Computed values

According to DFT-r2SCAN, β-MoSi₂ [P6₂22] has a mass density of 6.33 g cm⁻³, an energy above the convex hull of competing phases of 30 meV/atom and a cohesion energy of 5.43 eV per atom. When MoSi2 (P6222) is measured, the density is 6.29 g/cm³ (C40, hexagonal, X-ray). At the r2SCAN+D4 level, La2PtBiSb [P-6m2] shows a mass density of 8.86 g cm⁻³, an energy above the convex hull of competing phases of 59 meV/atom and a density of states at the Fermi energy of 0.01 per eV per atom. At the r2SCAN+rVV10 level, ordered Mg₀.₅Cd₀.₅S [Cmmm] shows a mass density of 3.36 g cm⁻³, an energy above the convex hull of competing phases of 69 meV/atom and a cohesion energy of 3.50 eV per atom. At the DFT-PBEsol level, LiNi [P-6m2] shows a mass density of 5.01 g cm⁻³, an energy above the convex hull of competing phases of 2 meV/atom and a density of states at the Fermi energy of 0.59 per eV per atom.